Calculations on an added S atom (bonded to 3 Ga at 2.27 to 2.28 Å; 0.5 Å into the Al0.25Ga0.75N from the interface at the N face (000-1) of Al0.25Ga0.75N) at an N dangling bond (backed by three Ga) with S in place of the N (charge 0; 0.5 Å into the Al0.25Ga0.75N from the interface at the N face (000-1) of Al0.25Ga0.75N) in a stack of Al2O3 on Al0.25Ga0.75N(0001) with HSE06 (remark: one small model of the interface; the glass has partly ordered) yield an intrinsic-atomic-orbital (IAO) charge of S (ground state) of -0.19 e.